According to HSE06, the point defect Fe_Hf in monoclinic HfO2 (P2_1/c) (-1 charge state, S = 5/2, symmetry close to C1) has a spin population summed over all Fe atoms of 4.31 electrons, a spin population summed over all Hf atoms of 0.03 electrons and a spin population summed over all O atoms of 0.66 electrons. At the transition-state theory on rev-vdW-DF2//r2SCAN+rVV10 level, the reaction N-H* + SiH3Cl → N-SiH3* + HCl on a-Si3N4 with 4.3 NH2/nm² and 4.3 NH/nm² (cell footprint 1.16 nm², gas pressure set to 10 Pa) (remark: this method missed its lab check on sticking probabilities; its edge-sharing tetrahedra may be unusually reactive; one patch of a glass that a learned potential made; the adsorbed by-product has given its proton to another atom; the slab has a lower form) shows a base-10 logarithm of the reverse rate coefficient in s⁻¹ at 250 °C of 5.5. According to r²SCAN, the H_i–F_O center in quartz-type GeO2 (lowest-energy configuration for each charge state) (remark: the pair may not be bound; not checked against measurements) has a lowest principal value of the force dipole tensor at defect charge q = +2, Fermi level at the top of the valence band (positive when it dilates the crystal) of -4.7 eV, an intermediate principal value of the elastic dipole tensor (positive = expansive) for charge state +2, Fermi level at the VBM of 0.0 eV and a largest principal value of the elastic dipole tensor in charge state +2 with the Fermi level at the VBM (positive for lattice expansion) of 3.7 eV. According to HSE06 (partly with r2SCAN force constants) + T-matrix and Boltzmann transport, the point defect Ti_Zn in GaInZnO4 (R3m) (ordered host, defect charge +2, carrier scattering of phonons omitted, direction-averaged) (remark: the same calculation in r2SCAN missed its lab check on dopants that give free carriers; the defect's scattering is probably a little low; the real, disordered material conducts heat much less well) has a critical defect density n_c for a 10% loss of lattice thermal conductivity (LTC) at 300 K of 5.8e+19 cm^-3. At the RPBE//r2SCAN+rVV10 level, the removal of one surface atom as SiBr2(g) on Si(110) with one H on every top Si atom after H→Br exchange of 2.4 per nm² (A = 1.25 nm² per surface cell) (remark: not checked against measurements; an upper bound) shows a removal energy at the easiest site found, with any ligands taken from the surface of 3.93 eV. At the transition-state theory on r2SCAN+rVV10 level, tetraisopropoxohafnium adsorbed on wz-CoO(0001) with 5.7 bridging OH nm⁻², as a model of the native oxide on cobalt (slab cell with a surface area of 1.40 nm²) (remark: not checked against measurements; includes a rearrangement of the surface) shows an Arrhenius parameter E_a of molecular desorption at 250 °C of 2.96 eV, a log10 A (s⁻¹), molecular desorption, 250 °C of 22.3, a log10 of the molecular desorption rate constant in s⁻¹ at 150 °C of -13.0, a log10 of the molecular desorption rate constant in s⁻¹ at 250 °C of -6.2, a log10 of the molecular desorption rate constant in s⁻¹ at 350 °C of -1.6 and a log10 of the molecular desorption rate constant in s⁻¹ at 450 °C of 1.6. At the RPBE ΔSCF on r2SCAN+rVV10 geometries level, a surface Ru atom (bonded to H and 9 Ru, and to C of the adsorbate; 0.1 Å above the adsorbate-free surface's top heavy atom; one of 3 alike) beside reacted Ru(EtCp)2 (split into C14H16Ru (on Ru) and 2 × H (on Ru)) on clean Ru(0001) (surface coverage 0.99 nm⁻²) (remark: its lab check passed, but had no case like this; other products may be lower) shows a Ru 3d5/2 binding energy (referenced to the Fermi level, calibrated to one measured line) of 279.82 eV and a Ru 3d5/2 CLS relative to the substrate component of -0.17 eV. At the r²SCAN level, the H_i–B_Si center in 4H-SiC (P6_3mc) (4H polytype, charge 0, C3v symmetry, local vibrational mode: the 3rd highest of 3, a bend or wag of H across its bond to C, 2-fold degenerate, in a phonon gap) shows a mode kinetic energy fraction on the 3rd-largest contributor of 3 nearby Si atoms of 0.04. At the harmonic transition-state theory on rev-vdW-DF2 level, the surface reaction cyclo[CH2CHCHCHCHCH](ads) → C6H6(ads) + H(ads) on Rh(211) (remark: this method missed its lab check on barriers) shows a log10 k_fwd (s⁻¹) at 200 °C of 10.1, a log10 k_fwd (s⁻¹) at 300 °C of 10.6, a log10 k_fwd (s⁻¹) at 400 °C of 11.0 and a log10 of the reverse rate coefficient in s⁻¹ per surface site at 300 °C, for unit coverages of the reacting species of 4.1. According to HSE06 on r2SCAN geometries, a Ga atom (bonded to 4 O; 3.03 Å from the defect) at an O vacancy holding two H (charge +2; as one H on metal and a hydroxyl; the missing O was bonded to 1 In, 2 Ga and 1 Zn; nearest metals Zn at 1.8 Å, In at 2.0 Å, Ga at 2.4 Å, Ga at 2.8 Å and Ga at 3.2 Å) in amorphous oxide with a metal composition of In:Ga:Zn = 1:2:1 (remark: such values missed their lab check; a learned potential made the glass; includes a lasting rearrangement of the glass) has a gallium-71 quadrupolar coupling C_Q of 15.5 MHz. At the PBEsol on r2SCAN+rVV10 geometries level, a free-standing (110) film of 2 cation layers cut from non-polar orthorhombic (Pbcn) ZrO2 (indexed on a 5.0 × 5.6 × 5.2 Å cell, bare, held to its symmetry) (remark: not checked against measurements) shows a bulk energy of the parent phase with respect to monoclinic P21/c bulk of 159.5 meV per cation. At the r2SCAN-D4/SMD//B3LYP-D4 with no outer waters and a literature proton hydration energy level, the aqueous half-reaction [Fe(NH3)3(H2O)3]³⁺ + e⁻ ⇌ [Fe(NH3)3(H2O)3]²⁺ (remark: the same calculation in ωB97M-V/SMD missed its lab check; the method's mean absolute error on like measurements is 0.26 V) shows a standard potential E° vs. SHE of 0.79 V. At the HSE06 level, sodium adatom on a free-standing trigonal-prismatic (2H) MoSe2 monolayer (remark: depends on the cell's size; not checked against measurements) shows a binding energy of the free neutral atom to the sheet (positive if bound) of 0.93 eV. At the HSE06 level, Cu on Al's site in YAl3N4 (Cm) (an ordered alloy, on the 2a site with 4 N neighbours at a mean 1.96 Å) shows a shortest Cu–N separation, defect charge +4 of 1.89 Å, a copper displacement from the lattice site in the +4 charge state of 0.73 Å, a shortest Cu–N separation, defect charge +3 of 1.91 Å, a copper displacement from the lattice site in the +3 charge state of 0.66 Å, a shortest Cu–N separation, defect charge -1 of 1.94 Å and a copper displacement from the lattice site in the -1 charge state of 0.52 Å. At the r2SCAN with HSE06 band edges level, the point defect Ru_i in zincblende Ge0.5Si0.5 (remark: a lower state may be missing) shows a zero-phonon line for electron capture in charge state +1 of 0.94 eV, a lattice relaxation energy for electron capture by the +1 charge state of 0.06 eV and a FWHM at 300 K of the luminescence from electron capture by a centre of charge +1 of 0.14 eV. At the r2SCAN+rVV10 level, one rhenium atom on free-standing graphene with a six-atom hole (one ring) whose 6 rim atoms each carry one hydrogen atom (remark: this method missed its lab check) shows a transition-state energy of through-layer migration, bulk rhenium as reference of 7.77 eV and an energy of the penetration transition state referenced to the adatom on the pristine sheet of -0.03 eV. At the PBE0-D3(BJ)//ωB97X-D3(BJ) level, the gas-phase dissociative electron attachment e⁻ + SnMe2 → SnMe⁻ + CH3 (remark: not checked against measurements) shows a thermodynamic threshold energy at 0 K of 1.36 eV. According to r2SCAN on r2SCAN+rVV10 geometries, a Si atom (bonded to 3 C and N) of intact adsorbed SiMe3(NMe2) on dehydrated a-SiO2 surface carrying free OH groups (1.4 per nm²) alongside strained, exposed Si atoms (surface coverage 0.69 nm⁻²) (remark: one small patch, and a learned potential made the glass; the surface is metastable, as it has a lower form) has a ground-state Bader charge of Si of 2.82 e, a Bader atomic charge q(Si) in the core-hole final state, hole charge counted of 1.97 e and an increase in the adsorbate's Bader electron population with the core hole (an overestimate of the charge transfer) of 0.09. According to HSE06 + Boltzmann transport with a constant relaxation time, NiAs-type PbPt (at the r2SCAN equilibrium geometry) (remark: the same calculation in r2SCAN missed its lab check on Hall coefficients for a constant mean free path; the mean Hall coefficient's sign depends on the scattering that is assumed) has an ordinary Hall coefficient for B ∥ a and ω_cτ ≪ 1 at 295 K (R_H < 0 for electrons) of -0.010 ×10⁻¹⁰ m³/C, a R_H (ordinary, B → 0, B ∥ c, T = 295 K, negative if electron-like) of 0.103 ×10⁻¹⁰ m³/C and a direction-averaged initial slope dρ_H/dB of the ordinary Hall resistivity at 295 K (negative if electron-like) of 0.027 ×10⁻¹⁰ m³/C. At the RPBE//rev-vdW-DF2 level, an adlayer of chd on Al-terminated RuAl(100) (1.61 nm² cell, chd: 1,3-cyclohexadiene) (remark: not checked against measurements) shows an adsorption energy per adsorbate averaged over the adlayer, 0.6 per square nanometre, negative if bound of -0.71 eV, an adsorption energy per adsorbate averaged over the adlayer, 1.2 per square nanometre, negative if bound of -0.69 eV, an adsorption energy per adsorbate averaged over the adlayer, 1.9 per square nanometre, negative if bound of -0.62 eV and an adsorption energy per adsorbate averaged over the adlayer, 2.5 per square nanometre, negative if bound of -0.56 eV. According to ωB97M-V//ωB97X-D3(BJ), the gas-phase dissociation GeMe2I → GeMeI + CH3 (remark: not checked against measurements) has a bond dissociation energy (BDE) at 0 K of 1.72 eV. At the transition-state theory on optB88-vdW//r2SCAN+rVV10 level, the reaction [C4H7O]* + HfI4 → I* + [C4H7O]HfI3* at a full inhibitor layer of butanal (bound by butanal → C4H7O* + ½ H2; 4.0 per nm²) on bare W(110) (1.48 nm² cell, gas at 10 Pa) (remark: not checked against measurements; a product has no bond to the surface, and might desorb; from a constrained structure, not a true saddle; the top may be a constrained point on the way into the layer; with estimated vibrations) shows a base-10 logarithm of the reverse rate coefficient in s⁻¹ at 250 °C of 5.4. At the r2SCAN+rVV10 level, a freestanding (100)-oriented ZrO2 thin film 6 cation layers thick, cut from the ferroelectric orthorhombic Pca2_1 phase (polar axis c, 1×2 cell, bare, doped with 1 Si for Zr per 51 Å² cell, dopants in the outermost cation layer) (remark: not checked against measurements; the k-mesh can miss a band edge) shows a depth of the valence band maximum below the vacuum level of the face near the dopants of 8.08 eV, a far-side ionization potential (IP) of 7.21 eV, a χ (dopant-side surface) of 4.44 eV, an electron affinity of the far surface of 3.56 eV and a theoretical E_gap (counting any surface states) of 3.6 eV. According to BEEF-vdW on rescaled rev-vdW-DF2 geometries, Hf_Si in CoSi(100) (Co/Si-terminated, site depth 3.0 Å) (remark: the same calculation in rev-vdW-DF2 missed its lab check on pure metals; the clean slab may be magnetic) has a substitutional energy of Hf at the Si site (μ_Hf and μ_Si from the pure solids) of 0.97 eV.